Simulation summary

[DFT-r2SCAN] amorphous InGaZnO_x (In/Ga/Zn molar ratio 5/1/6), O atom (neighbours In at 2.20 Å (which has 5 O), In at 2.21 Å (5 O), In at 2.30 Å (5 O), In at 2.37 Å (5 O); 2.26 Å from the defect) at an O vacancy holding one H (charge +1; as H on metal; the missing O was bonded to 4 In; nearest metals In at 1.9 Å, In at 2.3 Å, In at 2.3 Å, In at 2.4 Å and In at 3.8 Å) (remark: not checked against measurements; a learned potential made the glass; without the cell's charged background, about 0.2 eV higher per unit of positive charge; with the core hole its sign may differ): initial-state oxygen 1s core-electron binding energy minus its mean value in the film without defects = 0.60 eV, initial-state chemical shift of the O 1s XPS binding energy from the same atom's defect-free value = 0.57 eV
[HSE06 + Boltzmann transport with a constant mean free path] B1 ScAs, r2SCAN-relaxed structure (remark: the same calculation in r2SCAN missed its lab check; the mean Hall coefficient's sign depends on the scattering that is assumed): low-field ordinary Hall constant at 295 K (positive if hole-like) = -7.71 ×10⁻¹⁰ m³/C
[DFT-r2SCAN] RuAl (Pm-3m), V_Al–Ar complex (remark: not checked against measurements; the small cell strains the interstitial, raising its energy; the lone vacancy reconstructs, with one Ru atom moved from its own site to a site of Al): base-10 logarithm of the number of vacancies per host atom needed to bind half of the argon atoms at 100 °C = -78.2, base-10 logarithm of the number of vacancies per host atom needed to bind half of the argon atoms at 400 °C = -43.2, base-10 logarithm of the number of vacancies per host atom needed to bind half of the argon atoms at 800 °C = -27.0
[DFT-HSE06] Si, Rh(Si): ZPL energy for electron capture by the +1 charge state = 0.60 eV
[RPBE//rev-vdW-DF2] Ni(PF3)3 adsorbate on the Ni/Si-terminated NiSi(111) facet (remark: the same calculation in rev-vdW-DF2 missed its lab check): E_form using solid Ni and HF, PH3 and H2 gases as references = -4.40 eV
[ωB97M-V//ωB97X-D3(BJ)] insertion reaction SiHCl3 + SiH2 → SiH3SiCl3 in the gas phase (remark: this method missed its lab check on activation energies; part of the path wasn't followed, so the barrier may be higher): enthalpy of the singlet transition state for step 2 of 2 relative to the separated reactants at 298 K = -19.4 kJ mol⁻¹
[rev-vdW-DF2] reaction SiCl2OH* → SiCl2* + OH* on Mo/Si-terminated tetragonal MoSi2(110): length of the breaking O-Si bond in the transition state = 2.37 Å, imaginary frequency of the transition state (magnitude, rigid slab) = 126 cm^-1, q_Bader(ads) at the TS = -0.81 e, change in forward activation energy on including zero-point energy = 0.01 eV
[B2GP-PLYP-D3(BJ)//ωB97X-D3(BJ)] gaseous GeCl3(NHtBu), name: (tert-butylamino)trichlorogermane (remark: not checked against measurements; the ion is at best metastable): AIE = 8.79 eV
[r2SCAN-D4//PBE0-D3(BJ)] gas-phase reaction W(NMe2)6 + NH3 → W(NH2)(NMe2)5 + HNMe2 (remark: not checked against measurements; the barrier from the reactants' complex may be much higher): HTS − ΣH(separated reactants) at 298 K, one step = 238.7 kJ mol⁻¹
[ωB97X-D3(BJ)] an intermediate of the gas-phase oxidative addition MoCp(CO)(NO) + H2 → MoH2Cp(CO)(NO), singlet, with both the old and the new bonds: distance between the two H atoms of the breaking bond = 0.91 Å, Mayer bond index of the scissile H–H bond = 0.54, internuclear distance R(Mo–H) for the shorter bond formed on going from reactants to products = 1.78 Å, Mayer bond order of the shorter Mo-H bond formed in the reaction = 0.43, internuclear distance R(Mo–H) for the longer bond formed on going from reactants to products = 1.80 Å, Mo–H bond order (Mayer) for the longer of the bonds formed in the reaction = 0.40
[optB88-vdW//r2SCAN+rVV10] a-SiO2 (4.1 OH/nm²), reaction [CH3O3S]* + MoCl5 → Cl* + [CH3O3S]MoCl4 at a full inhibitor layer of methanesulfonic acid (bound by MeSO3H + OH* → CH3SO3* + H2O; 3.4 per nm²), 1.45 nm² surface unit cell (remark: not checked against measurements; a structure isn't fully relaxed; from a constrained structure, not a true saddle; one patch of a glass that a learned potential made; the slab has a lower form): ΔE‡ relative to the separated reactants = 0.26 eV, activation barrier from the adsorbed state = 1.08 eV
[r2SCAN-D4/SMD//B3LYP-D4 with 12 explicit outer waters] the aqueous equilibrium [WO2(H3SiO4)(OH)(H2O)2] ⇌ [WO3(H3SiO4)]⁻ + 2 H2O + H⁺, ligand, in any protonation state: silicate (remark: the same calculation in ωB97M-V/SMD missed its lab check; the method's mean absolute error on like measurements is 2.6 log units): pKa (25 °C) = 1.1